{"compound": "gaseous NbHEt4⁺", "system": "doublet, rearranged, cation of: tetraethylhydridoniobium", "method": "ωB97X-D3(BJ)", "closest Nb-C distance [angstrom]": 2.119}